An ordered monolayer of the carboxylic acid C12H22O2 (R-COOH → RCOO* + ½ H2, R = undec-10-enyl) on pristine (111) facet of Ir (1-molecule cell, 3.93 molecules/nm²) was studied in rev-vdW-DF2 (remark: this kind of calculation missed its lab check; such changes were mostly too negative), where its work function shift ΔΦ on coating equals -1.79 eV.
An ordered monolayer of the alcohol C10H5F17O (R-OH → RO* + H*, R = 1H,1H,2H,2H-perfluorodecyl, H* on a surface anion) on adsorbate-free rutile-type GeO<sub>2</sub>(110) (1-molecule cell, 2.8 molecules/nm²) was studied in optB88-vdW on rev-vdW-DF2 geometries (remark: this kind of calculation missed its lab check; sensitive to the slab's thickness; such changes were mostly too negative), where its work function shift ΔΦ on coating (vacuum-level step, excluding band bending) equals -0.09 eV.
Within rev-vdW-DF2, an ordered monolayer of the carboxylic acid C7H6O2 (R-COOH → RCOO* + ½ H2, R = phenyl) on bare RuAl(110) (3.99 molecules per nm², 2 per cell) (remark: this kind of calculation missed its lab check; r2SCAN+rVV10's magnetism here may be an artefact; such changes were mostly too negative) is found to have a work function shift ΔΦ on coating of -1.53 eV.
Within r2SCAN+rVV10 on rev-vdW-DF2 geometries, an ordered monolayer of the amine C10H6F17N (R-NH2 → RNH2*, R = 1H,1H,2H,2H-perfluorodecyl) on clean wurtzite ZnO(10-10) (2-molecule cell, 2.39 molecules/nm²) (remark: this kind of calculation missed its lab check; such changes were mostly too negative) is found to have a work function shift ΔΦ on coating (vacuum-level step, excluding band bending) of -1.15 eV.
An ordered monolayer of the carboxylic acid C12H22O2 (R-COOH → RCOO* + ½ H2, R = undec-10-enyl) on clean NiAl(110) surface (1-molecule cell, 4.33 molecules/nm²) was studied in rev-vdW-DF2 (remark: this kind of calculation missed its lab check; such changes were mostly too negative), where its work function shift ΔΦ on coating equals -1.48 eV.
An ordered monolayer of the thiol C4H10S (R-SH → RS* + H*, R = butyl, H* on a surface anion) on clean MgO(100) surface (2-molecule cell, 3.25 molecules/nm²) was studied in BEEF-vdW on rev-vdW-DF2 geometries (remark: this kind of calculation missed its lab check; such changes were mostly too negative; protons moved, so the layer isn't quite the equation's product), where its work function shift ΔΦ on coating (vacuum-level step, excluding band bending) equals 0.61 eV.
Within rev-vdW-DF2, an ordered monolayer of the phosphonic acid C11H26NO3P (R-PO(OH)2 → RPO3H* + ½ H2, R = 11-aminoundecyl) on pristine (0001) facet of Co (1-molecule cell, 3.81 molecules/nm²) (remark: this kind of calculation missed its lab check; such changes were mostly too negative) is found to have a work function shift ΔΦ on coating of -2.45 eV.
An ordered monolayer of the thiol C4H10S (R-SH → RS* + ½ H2, R = butyl) on clean ZrN(100) surface (2-molecule cell, 3.82 molecules/nm²) was studied in rev-vdW-DF2 (remark: this kind of calculation missed its lab check; such changes were mostly too negative), where its work function shift ΔΦ on coating equals 0.78 eV.